When MgB12 (Fm-3m) is calculated with r2SCAN, the heat of formation is 0.0 eV per atom. As measured, MgB12 (phase not stated) has a formation enthalpy of -221.8 kJ/mol, or -0.1768 eV/atom (298 K).